Computed values

LAK on r2SCAN geometries gives an In atom (neighbours O at 2.06, 2.16, 2.18, 2.19, 2.24 and 2.28 Å; nearest metal Zn at 3.01 Å; 4.04 Å from the defect) at an O vacancy (charge +1; the missing O was bonded to 1 Ga and 2 Zn; nearest metals Ga at 1.5 Å, Zn at 1.8 Å, Zn at 2.1 Å, Zn at 3.4 Å and Ga at 3.6 Å) in amorphous InGaZnO4 of low density (5.24 g/cm³) (remark: not checked against measurements; a learned potential made the glass; the isotropic part lacks core polarization; this form is never the stable one in HSE06) a ¹¹⁵In Fermi contact hyperfine coupling of 70.2 MHz, a ¹¹⁵In HFCC (smallest-magnitude principal component) of 66.4 MHz, a ¹¹⁵In hyperfine interaction along the principal axis of second-strongest coupling of 66.9 MHz and a largest-magnitude principal value of the ¹¹⁵In hyperfine tensor of 77.1 MHz.